At the PBEsol level, Ni2Co3Ru5 [Amm2, no. 38] (ordered, space group Amm2, 60% unlike pairs) (remark: doubtful: the average over energy may be far from the value at the Fermi level itself, and can even change the other way) shows a density of states within about 0.2 eV of the Fermi level of 1.360 states/eV per atom.

According to r2SCAN, ordered LaNiSn0.5Si0.5As [P4mm, no. 99] (+1% biaxial (001) strain at constant perpendicular cell length) has a density of states within about 0.2 eV of the Fermi level of 0.576 states/eV per atom, an energy relative to the unstrained cell of 2.659 meV/atom and a mean in-plane stress, positive in tension of 1.889 GPa.

At the PBEsol level, Hf2GaN [R3m, no. 160] shows a density of states within about 0.2 eV of the Fermi level of 0.349 states/eV per atom and a mean Fermi velocity of 5.108 10⁵ m/s.

According to r2SCAN, Co2Cu3Ni3 [Pm] has a density of states within about 0.2 eV of the Fermi level of 0.701 states/eV per atom, a spin polarisation near the Fermi level of -57.61 % and a largest spin moment on one atom of 2.045 μB.

At the mBEEF level, RuRh2Al3 [P-3m1] (on the lattice of RuNi2Al3) shows a density of states within about 0.2 eV of the Fermi level of 0.170 states/eV per atom.

According to HSE06, Hf2Zr2NbN5 [R-3m, no. 166] (lattice fixed to that of Hf2Ti2NbN5) (remark: doubtful) has a density of states within about 0.2 eV of the Fermi level of 0.246 states/eV per atom.

According to HSE06, ordered Hg0.5Zn0.5S0.75Te0.25 [P4mm, no. 99] has a density of states within about 0.2 eV of the Fermi level of 0.114 states/eV per atom.

According to SCAN, Hf2OsIn [P4/mmm, no. 123] (lattice fixed to that of Hf2FeIn) has a density of states within about 0.2 eV of the Fermi level of 0.704 states/eV per atom.